DFT results

Formula & Space group & Method & net magnetization [Bohr magnetons per atom] \\
\hline
NiSiO$_3$ & R$\bar{3}$ & r2SCAN meta-GGA & 0.00 \\
Fe3NiAs4 & P21/m & r2SCAN meta-GGA & 0.00 \\